| Crystal | Symmetry | Method | Result |
|---|---|---|---|
| LaDy3S6 | P21/m | r2SCAN shifted to the HSE06 gap | n (E ∥ a, λ = 589 nm) 2.64; refractive index n along [010] at λ = 589 nm 2.66; RI (λ = 589 nm, ⊥ ab plane) 2.67 |
| C12H6Li2O4 | P21/c | r2SCAN+rVV10 | stiffness coefficient c<sub>44</sub> 18.2 GPa; stiffness coefficient c<sub>55</sub> 15.5 GPa; stiffness coefficient c<sub>66</sub> 23.5 GPa; stiffness coefficient c<sub>15</sub> -37.0 GPa; stiffness coefficient c<sub>25</sub> -5.3 GPa; stiffness coefficient c<sub>35</sub> -8.7 GPa |
| AgZnF<sub>3</sub> | R-3, no. 148 | DFT-HSE06 | calculated bandgap energy 3.36 eV |
| KLiCrCl6 | C2 | r2SCAN+U+rVV10 | mean Bader atomic volume of potassium 21.6 Å^3; mean Bader atomic volume of lithium 3.4 Å^3; mean Bader atomic volume of chromium 8.5 Å^3; mean Bader atomic volume of chlorine 31.2 Å^3 |
| Cs<sub>3</sub>Cd<sub>2</sub>InBr<sub>8</sub> | P-3m1, no. 164 | r2SCAN+rVV10 | cell volume per atom 39.9 Å3/atom |
| Y<sub>2</sub>Au<sub>5</sub>Ga<sub>3</sub> | Cmc2<sub>1</sub>, no. 36 | DFT-r2SCAN | number of 4d electrons per yttrium atom in filled states 2.1; Y 4d-band center vs. E<sub>F</sub> (occupied states) -2.86 eV; number of 5d electrons per gold atom in filled states 9.6; Au 5d-band center vs. E<sub>F</sub> (occupied states) -5.01 eV; number of 4s electrons per gallium atom in filled states 1.3; Ga 4s-band center vs. E<sub>F</sub> (occupied states) -6.88 eV |
| Cs<sub>4</sub>KCuO<sub>2</sub>S | P4/mmm, no. 123 | r2SCAN+rVV10 | principal EFG component V<sub>zz</sub> at the O site 6.04 ×10²¹ V/m²; asymmetry parameter of the electric field gradient at O 0.00; O quadrupolar coupling magnitude 3.74 MHz; highest NQR transition frequency for O 1.12 MHz; principal EFG component V<sub>zz</sub> at the S site -1.77 ×10²¹ V/m²; asymmetry parameter of the electric field gradient at S 0.00 |
| PrTbYb<sub>2</sub>S<sub>6</sub> | P2<sub>1</sub>/m, no. 11 | r2SCAN+rVV10 | formation energy per atom -2.26 eV/atom |
| Pt<sub>3</sub>TeO<sub>8</sub> | P6<sub>3</sub>mc, no. 186 | r2SCAN shifted to the HSE06 gap | static refractive index n(0) 2.71; electronic contribution to the dielectric constant 7.32; real refractive index (589 nm) 3.00; birefringence in the long-wavelength limit 0.277; refractive-index anisotropy at 589 nm 0.429; direct absorption onset at α = 1 μm⁻¹ 1.59 eV |
| CuTaNbS<sub>4</sub> | P3m1, no. 156 | r2SCAN+rVV10 | absorptive part of the interband relative permittivity at 3 eV 9.7; absorptive part of the interband relative permittivity at 5 eV 8.2 |
| Mn<sub>7</sub>GaN<sub>2</sub> | P4/mmm, no. 123 | DFT-r2SCAN | manganese 3d density of states at the Fermi energy per eV per manganese atom 0.53; gallium 4s density of states at the Fermi energy per eV per gallium atom 0.033; gallium 4p density of states at the Fermi energy per eV per gallium atom 0.26; nitrogen 2p density of states at the Fermi energy per eV per nitrogen atom 0.058 |
| KCoVCl<sub>6</sub> | C2, no. 5 | DFT-HSE06 | calculated min. direct gap 3.02 eV |
| ZnMnSe<sub>2</sub> | P3m1, no. 156 | DFT-r2SCAN | magnetic moment per atom 0.00 μB per atom |
| CaLaPdAg | F-43m | DFT-r2SCAN | calcium 3d density of states at the Fermi energy per eV per calcium atom 0.33; lanthanum 5d density of states at the Fermi energy per eV per lanthanum atom 1.30; lanthanum 4f density of states at the Fermi energy per eV per lanthanum atom 0.087; palladium 4d density of states at the Fermi energy per eV per palladium atom 0.16; silver 4d density of states at the Fermi energy per eV per silver atom 0.052 |
| ThTcAl | Pnma, no. 62 | DFT-r2SCAN | Tc quadrupolar coupling magnitude 23.2 MHz; highest NQR transition frequency for Tc 3.83 MHz; principal EFG component V<sub>zz</sub> at the Al site 2.20 ×10²¹ V/m²; asymmetry parameter of the electric field gradient at Al 0.41; Al quadrupolar coupling magnitude 7.82 MHz; highest NQR transition frequency for Al 2.27 MHz |
| RbLi2ScSb2 | P-3m1 | r2SCAN+rVV10 | E(VB) − E(VB−1) 0.02 eV |